DFT results

In3AlN3P in P3m1, neutral Vac_P defect, 32-atom simulation cell by r²SCAN → D(E) averaged from about 0.4 eV below to about 0.4 eV above E_F 0.120 states/eV per atom
Mo3S3I in R-3, neutral Mo vacancy, 28-atom cell by GGA-PBEsol → D(E) averaged from about 0.4 eV below to about 0.4 eV above E_F 0.451 states/eV per atom
Ti3VWC5 in R3m, neutral Va_Ti defect (site 3 of 3), 40-atom simulation cell by GGA-PBEsol (remark: doubtful: the average over energy may be far from the value at the Fermi level itself, and can even change the other way) → D(E) averaged from about 0.4 eV below to about 0.4 eV above E_F 0.346 states/eV per atom
Ba2Ag4SnGe3 in P-4m2, neutral Vac_Ge defect (5-fold site), 30-atom simulation cell by GGA-PBEsol → D(E) averaged from about 0.4 eV below to about 0.4 eV above E_F 0.457 states/eV per atom
Zr2Nb3Fe in R-3m, Ru substituting for Fe, 1 in 4 by mBEEF → D(E) averaged from about 0.4 eV below to about 0.4 eV above E_F 0.903 states/eV per atom
Mo2Sn2Se5S3 in Pm by r²SCAN+rVV10 → D(E) averaged from about 0.4 eV below to about 0.4 eV above E_F 0.358 states/eV per atom, ΔH_mix relative to MoSnS4 (Pmmn) and MoSnSe4 (Pmmn) -1.389 meV per atom
AgCu3Au4Sn4 in C2/m by GGA-PBEsol → D(E) averaged from about 0.4 eV below to about 0.4 eV above E_F 0.306 states/eV per atom
ScIn in P4/mmm, Zr_Sc defect, 1-in-16 replacement by r²SCAN+rVV10 → D(E) averaged from about 0.4 eV below to about 0.4 eV above E_F 0.791 states/eV per atom
ScCoGa3 in Pm-3m by HISS → D(E) averaged from about 0.4 eV below to about 0.4 eV above E_F 0.249 states/eV per atom
Zr3O in R-3c by BEEF-vdW → D(E) averaged from about 0.4 eV below to about 0.4 eV above E_F 0.621 states/eV per atom
Ti2Co3NiAl10 in Amm2 by LDA → D(E) averaged from about 0.4 eV below to about 0.4 eV above E_F 0.468 states/eV per atom
YNi4Si in Cmmm by LDA → D(E) averaged from about 0.4 eV below to about 0.4 eV above E_F 0.639 states/eV per atom
ZrNb3N4 in P-6m2, F substituting for N (next to 6 Nb), 1 in 16 by BEEF-vdW → D(E) averaged from about 0.4 eV below to about 0.4 eV above E_F 0.333 states/eV per atom
Mo3Pd2N in P4_132 by vdW-DF3-opt1 → D(E) averaged from about 0.4 eV below to about 0.4 eV above E_F 0.554 states/eV per atom
Ti2TaAl3 in Cmmm by r²SCAN → D(E) averaged from about 0.4 eV below to about 0.4 eV above E_F 0.610 states/eV per atom
rhombohedral nickel carbide by HISS → D(E) averaged from about 0.4 eV below to about 0.4 eV above E_F 0.329 states/eV per atom
YPd2Al in P63/mmc, Si substituting for Al, 1 in 8 by GGA-PBEsol → D(E) averaged from about 0.4 eV below to about 0.4 eV above E_F 0.531 states/eV per atom
Mg4Pd5Au4 in C2/m, Hg_Au defect (site 1 of 2), 25% Hg substitution by GGA-PBEsol → D(E) averaged from about 0.4 eV below to about 0.4 eV above E_F 0.336 states/eV per atom
YSc2AlC in P4/mmm by LDA → D(E) averaged from about 0.4 eV below to about 0.4 eV above E_F 0.498 states/eV per atom
Ta (tantalum) in P6_3/mmc, Zr_Ta defect (16-fold site), 1-in-36 replacement by HSE → D(E) averaged from about 0.4 eV below to about 0.4 eV above E_F 0.658 states/eV per atom
Pt6AgIn in P4/mmm, Ni_Ag defect, 1-in-4 replacement by AM05 → D(E) averaged from about 0.4 eV below to about 0.4 eV above E_F 0.917 states/eV per atom
L12 TiPt3 in Pm-3m, Ge substituting for Pt, 1 in 24 by r²SCAN → D(E) averaged from about 0.4 eV below to about 0.4 eV above E_F 0.876 states/eV per atom
WNbS4 in P-6m2, Fe_Nb defect, 1-in-4 replacement by GFN1-xTB (tight binding) (remark: doubtful: it relaxed to a cell whose proportions differ from the given one's by over 8%) → D(E) averaged from about 0.4 eV below to about 0.4 eV above E_F 0.380 states/eV per atom
B1 uranium antimonide, Hf_U defect, 1-in-16 replacement by GGA-PBEsol → D(E) averaged from about 0.4 eV below to about 0.4 eV above E_F 3.125 states/eV per atom, spin polarization ratio near the Fermi energy 81.26 %, total magnetization of the cell 38.84 Bohr magnetons, largest on-site spin moment 2.257 Bohr magnetons
Ti5Nb3CN7 in Cm by r²SCAN+SOC → D(E) averaged from about 0.4 eV below to about 0.4 eV above E_F 0.402 states/eV per atom
HfTiP in P31m, neutral Ti vacancy, 27-atom cell by HSE → D(E) averaged from about 0.4 eV below to about 0.4 eV above E_F 0.368 states/eV per atom
Hf2TiNi4Si4 in Immm, neutral Ni vacancy, 33-atom cell by GGA-PBEsol → D(E) averaged from about 0.4 eV below to about 0.4 eV above E_F 0.444 states/eV per atom
alpha-copper(II) orthovanadate, P_O defect (site 2 of 4), 1-in-16 replacement by LDA → D(E) averaged from about 0.4 eV below to about 0.4 eV above E_F 0.365 states/eV per atom, spin polarization ratio near the Fermi energy -10.10 %, total magnetization of the cell 1.282 Bohr magnetons, largest on-site spin moment 0.333 Bohr magnetons
Y2VIr2Rh in C2/m by LDA → D(E) averaged from about 0.4 eV below to about 0.4 eV above E_F 0.617 states/eV per atom
ordered Ge1.5Si1.5C in Pm by HSE → D(E) averaged from about 0.4 eV below to about 0.4 eV above E_F 0.089 states/eV per atom
Heusler Co2MnGa in Fm-3m, Cr substituting for Mn, 1 in 8 by r²SCAN → D(E) averaged from about 0.4 eV below to about 0.4 eV above E_F 0.805 states/eV per atom, spin polarization ratio near the Fermi energy 12.93 %, total magnetization of the cell 34.06 Bohr magnetons, largest on-site spin moment 3.072 Bohr magnetons
ZrTi3Pt4Si4 in Pm, neutral Pt vacancy (site 3 of 4), 24-atom cell by HSE → D(E) averaged from about 0.4 eV below to about 0.4 eV above E_F 0.267 states/eV per atom